{"compound": "beta-Ga2O3", "space_group": "C2/m", "system": "Hf on Ga's site next to a vacancy of O", "method": "HSE", "E_b (Fermi level at the conduction band minimum, isolated defects minus complex) [eV]": -0.56, "E_b (neutral pair from neutral constituents, isolated defects minus complex) [eV]": -0.56}
{"compound": "rhombohedral lanthanum aluminium oxide", "space_group": "R-3c, No. 167", "system": "N–vacancy complex (N_O–V_O)", "method": "HSE", "remark": "N_O–v_O(+6) may not be converged", "E_b (Fermi level at the valence band maximum, isolated defects minus complex) [eV]": -0.49}